DFT results

HSE06 run on a Ga dangling bond (backed by three N) with added H near the interface of SiO2 on the polar faces of GaN, 0.6 Å into the GaN from interface 1, the Ga face, (0001), of GaN against SiO2 (remark: one site in one model; a lower structure may be missing; not checked against measurements) finished: binding energy (positive if bound) relative to interstitial H 4.8 Å into the GaN (Fermi level at mid-gap of GaN) = 0.61 eV, binding energy (positive if bound) relative to interstitial H 4.8 Å into the GaN (Fermi level at the CBM of GaN) = 2.79 eV